DFT results

crystal, space group, functional, result
RbTl2WF6, C2/m, r²SCAN+U, W-site V_zz -7.25 ×10²¹ V/m²; (V_xx − V_yy)/V_zz at the W site 0.76
AuPt6Zn5, "Immm, orthorhombic", r2SCAN, g(E_F) 0.24 per eV per atom